formula	space group	method	result
tetragonal PaIrAl5	P4/mmm	r2SCAN	mean atoms-in-molecules (AIM) charge on Pa 0.84 e; mean atoms-in-molecules (AIM) charge on Ir -5.04 e; mean atoms-in-molecules (AIM) charge on Al 0.84 e
tetragonal Lu5Ir4Si10	P4/mbm	r2SCAN	mean atoms-in-molecules (AIM) charge on Lu 1.68 e; mean atoms-in-molecules (AIM) charge on Ir -2.25 e; mean atoms-in-molecules (AIM) charge on Si 0.06 e
tetragonal Cs2PbBr2Cl4	I4/mmm	r2SCAN+rVV10	mean atoms-in-molecules (AIM) charge on Cs 0.87 e; mean atoms-in-molecules (AIM) charge on Pb 1.64 e; mean atoms-in-molecules (AIM) charge on Br -0.49 e; mean atoms-in-molecules (AIM) charge on Cl -0.60 e
orthorhombic Eu3GaO6	Cmc2_1	r2SCAN	mean atoms-in-molecules (AIM) charge on Eu 2.07 e; mean atoms-in-molecules (AIM) charge on Ga 1.85 e; mean atoms-in-molecules (AIM) charge on O -1.34 e
monoclinic KTlHg2Cl6	C2/c	r2SCAN+rVV10	mean atoms-in-molecules (AIM) charge on K 0.86 e; mean atoms-in-molecules (AIM) charge on Tl 0.74 e; mean atoms-in-molecules (AIM) charge on Hg 0.91 e; mean atoms-in-molecules (AIM) charge on Cl -0.57 e
CsCl-type LaHg	Pm-3m	r2SCAN	mean atoms-in-molecules (AIM) charge on La 1.30 e; mean atoms-in-molecules (AIM) charge on Hg -1.30 e
Y4CoGa3	Pmm2	r2SCAN	mean atoms-in-molecules (AIM) charge on Y 1.52 e; mean atoms-in-molecules (AIM) charge on Co -1.54 e; mean atoms-in-molecules (AIM) charge on Ga -1.52 e
monoclinic CuMn4O8	C2/m	r2SCAN+U	mean atoms-in-molecules (AIM) charge on Cu 1.25 e; mean atoms-in-molecules (AIM) charge on Mn 1.91 e; mean atoms-in-molecules (AIM) charge on O -1.11 e
orthorhombic Ca2Ir3Ge4	Cmce	r2SCAN	mean atoms-in-molecules (AIM) charge on Ca 1.37 e; mean atoms-in-molecules (AIM) charge on Ir -1.00 e; mean atoms-in-molecules (AIM) charge on Ge 0.07 e
Fe3Ni2	R-3m	r2SCAN	mean atoms-in-molecules (AIM) charge on Fe 0.15 e; mean atoms-in-molecules (AIM) charge on Ni -0.22 e
tetragonal ScPt2Au	P4/mmm	r2SCAN	mean atoms-in-molecules (AIM) charge on Sc 1.74 e; mean atoms-in-molecules (AIM) charge on Pt -0.65 e; mean atoms-in-molecules (AIM) charge on Au -0.44 e
tetragonal CaY5Ru4	P4/mmm	r2SCAN	mean atoms-in-molecules (AIM) charge on Ca 0.92 e; mean atoms-in-molecules (AIM) charge on Y 1.32 e; mean atoms-in-molecules (AIM) charge on Ru -1.75 e
rhombohedral CsAuBr2	R-3m	r2SCAN+rVV10	mean atoms-in-molecules (AIM) charge on Cs 0.87 e; mean atoms-in-molecules (AIM) charge on Au 0.13 e; mean atoms-in-molecules (AIM) charge on Br -0.50 e
orthorhombic V3C	Pnma	r2SCAN	mean atoms-in-molecules (AIM) charge on V 0.64 e; mean atoms-in-molecules (AIM) charge on C -1.92 e
Gd2Pd2In	P4/mbm	r2SCAN	mean atoms-in-molecules (AIM) charge on Gd 1.52 e; mean atoms-in-molecules (AIM) charge on Pd -1.27 e; mean atoms-in-molecules (AIM) charge on In -0.49 e
L21 Fe2VAl	-	r2SCAN	mean atoms-in-molecules (AIM) charge on Fe -1.51 e; mean atoms-in-molecules (AIM) charge on V 1.01 e; mean atoms-in-molecules (AIM) charge on Al 2.00 e
tetragonal TiNb2Rh9	P4/mmm	r2SCAN	mean atoms-in-molecules (AIM) charge on Ti 1.56 e; mean atoms-in-molecules (AIM) charge on Nb 1.50 e; mean atoms-in-molecules (AIM) charge on Rh -0.51 e
Am7O12	R-3	r2SCAN	mean atoms-in-molecules (AIM) charge on Am 2.18 e; mean atoms-in-molecules (AIM) charge on O -1.27 e
tetragonal TaV2Au2	I4/mmm	r2SCAN	mean atoms-in-molecules (AIM) charge on Ta 0.11 e; mean atoms-in-molecules (AIM) charge on V 0.71 e; mean atoms-in-molecules (AIM) charge on Au -0.77 e
tetragonal SrFeCoP2	I-4m2	r2SCAN	mean atoms-in-molecules (AIM) charge on Sr 1.42 e; mean atoms-in-molecules (AIM) charge on Fe 0.26 e; mean atoms-in-molecules (AIM) charge on Co 0.07 e; mean atoms-in-molecules (AIM) charge on P -0.87 e
Ta7W	R-3m	r2SCAN	mean atoms-in-molecules (AIM) charge on Ta 0.11 e; mean atoms-in-molecules (AIM) charge on W -0.80 e
trigonal LiUI6	P-31m	r2SCAN+rVV10	mean atoms-in-molecules (AIM) charge on Li 0.90 e; mean atoms-in-molecules (AIM) charge on U 1.96 e; mean atoms-in-molecules (AIM) charge on I -0.48 e
Ca2(BO3)Cl	P21/c	r2SCAN	mean atoms-in-molecules (AIM) charge on Ca 1.62 e; mean atoms-in-molecules (AIM) charge on B 2.40 e; mean atoms-in-molecules (AIM) charge on O -1.60 e; mean atoms-in-molecules (AIM) charge on Cl -0.83 e
tetragonal W4Mo	I4/m	r2SCAN	mean atoms-in-molecules (AIM) charge on W -0.03 e; mean atoms-in-molecules (AIM) charge on Mo 0.13 e
monoclinic Zn2In3Ga4	C2/m	r2SCAN	mean atoms-in-molecules (AIM) charge on Zn -0.15 e; mean atoms-in-molecules (AIM) charge on In 0.28 e; mean atoms-in-molecules (AIM) charge on Ga -0.13 e
rhombohedral ScFeCo2	R-3m	r2SCAN	mean atoms-in-molecules (AIM) charge on Sc 1.52 e; mean atoms-in-molecules (AIM) charge on Fe -0.22 e; mean atoms-in-molecules (AIM) charge on Co -0.65 e
monoclinic La3In4Ga2	C2/m	r2SCAN	mean atoms-in-molecules (AIM) charge on La 1.44 e; mean atoms-in-molecules (AIM) charge on In -0.71 e; mean atoms-in-molecules (AIM) charge on Ga -0.75 e
FeS2O6	P-1	r2SCAN+U	mean atoms-in-molecules (AIM) charge on Fe 1.60 e; mean atoms-in-molecules (AIM) charge on S 3.28 e; mean atoms-in-molecules (AIM) charge on O -1.36 e
rhombohedral Y3Zn2Al7	R-3m	r2SCAN	mean atoms-in-molecules (AIM) charge on Y 1.43 e; mean atoms-in-molecules (AIM) charge on Zn -1.33 e; mean atoms-in-molecules (AIM) charge on Al -0.23 e
rhombohedral Na2InSbCl6	R3	r2SCAN+rVV10	mean atoms-in-molecules (AIM) charge on Na 0.88 e; mean atoms-in-molecules (AIM) charge on In 0.82 e; mean atoms-in-molecules (AIM) charge on Sb 1.70 e; mean atoms-in-molecules (AIM) charge on Cl -0.71 e
tetragonal WFePd4	P4/mmm	r2SCAN	mean atoms-in-molecules (AIM) charge on W 0.77 e; mean atoms-in-molecules (AIM) charge on Fe 0.68 e; mean atoms-in-molecules (AIM) charge on Pd -0.36 e
Ta2NbAlB8	P6/mmm	r2SCAN	mean atoms-in-molecules (AIM) charge on Ta 1.48 e; mean atoms-in-molecules (AIM) charge on Nb 1.37 e; mean atoms-in-molecules (AIM) charge on Al 2.33 e; mean atoms-in-molecules (AIM) charge on B -0.83 e